Simulation summary

GGA-PBE run on NaNiMn2O6 (Cm) finished: average volume per atom = 12.3 Å³/atom
GGA-PBE run on Mn2Si2P (P-4c2, #116) finished: average volume per atom = 12.2 Å³/atom
r²SCAN+U+rVV10 run on HfMoI2Br5 (P2/c, #13) finished: average volume per atom = 37.6 Å³/atom
r²SCANh run on Cu4B12S7 (F4132) finished: average volume per atom = 12.8 Å³/atom